First-principles data

HSE06 run on Ta2O5 (tantalum(V) oxide) [Pbam, #55] finished: electronic contribution to the dielectric constant = 3.42, refraction index = 1.85, linear birefringence = 0.180, below-gap reflectance = 0.089, electronic dipole polarizability = 12.9 Å³ per formula unit [experiment: Ta2O5 (phase not stated): electronic permittivity = 4.84 (from refractive index squared), refractive index = 2.28 (at 400 nm)]
HSE06 run on Pr3Si2S8I [C2/c, #15] finished: electronic contribution to the dielectric constant = 5.58, refraction index = 2.36, linear birefringence = 0.036, below-gap reflectance = 0.164, electronic dipole polarizability = 49.6 Å³ per formula unit
PBEsol+U run on Sr2AuRhO6 [C2/m] finished: electronic contribution to the dielectric constant = 9.58, ε_ionic = 8.48, refraction index = 3.09, linear birefringence = 0.726, below-gap reflectance = 0.262, electronic dipole polarizability = 24.0 Å³ per formula unit
r2SCAN and r2SCAN+rVV10 run on WMoTe4 [Cmm2] finished: electronic contribution to the dielectric constant = 14.3, ε_ionic = 0.87, refraction index = 3.78, linear birefringence = 1.499, below-gap reflectance = 0.339, electronic dipole polarizability = 30.8 Å³ per formula unit
HSE06 run on Rh(SO4)F [P-1] finished: electronic contribution to the dielectric constant = 3.72, refraction index = 1.93, linear birefringence = 0.100, below-gap reflectance = 0.100, electronic dipole polarizability = 9.28 Å³ per formula unit
PBEsol+U run on triclinic europium orthoborate finished: electronic contribution to the dielectric constant = 3.79, ε_ionic = 8.95, refraction index = 1.95, linear birefringence = 0.144, below-gap reflectance = 0.103, electronic dipole polarizability = 6.65 Å³ per formula unit
r2SCAN and r2SCAN+rVV10 run on Cs2As3 [Fmmm, #69] (remark: has imaginary modes) finished: electronic contribution to the dielectric constant = 5.07, refraction index = 2.25, linear birefringence = 0.265, below-gap reflectance = 0.148, electronic dipole polarizability = 26.7 Å³ per formula unit, highest polar longitudinal optical phonon frequency = 283 cm⁻¹
r2SCAN run on NaKGeO3 [Pna2_1, #33] finished: electronic contribution to the dielectric constant = 2.69, ε_ionic = 5.74, refraction index = 1.64, linear birefringence = 0.012, below-gap reflectance = 0.059, electronic dipole polarizability = 7.52 Å³ per formula unit
HSE06 run on AgYOS [Pcca, #54] finished: electronic contribution to the dielectric constant = 5.93, refraction index = 2.44, linear birefringence = 0.087, below-gap reflectance = 0.175, electronic dipole polarizability = 10.3 Å³ per formula unit
HSE06 run on PbBi2Nb2O9 [Cmc21] finished: electronic contribution to the dielectric constant = 5.46, refraction index = 2.34, linear birefringence = 0.054, below-gap reflectance = 0.161, electronic dipole polarizability = 28.2 Å³ per formula unit
HSE06 run on CoSrOSe [P6_3mc, #186] finished: electronic contribution to the dielectric constant = 4.82, refraction index = 2.20, linear birefringence = 0.187, below-gap reflectance = 0.140, electronic dipole polarizability = 10.7 Å³ per formula unit
r2SCAN+U and HSE06 run on VCaSi4O11 [Pna2_1, #33] finished: electronic contribution to the dielectric constant = 2.29, ε_ionic = 2.28, refraction index = 1.51, linear birefringence = 0.018, below-gap reflectance = 0.042, electronic dipole polarizability = 18.7 Å³ per formula unit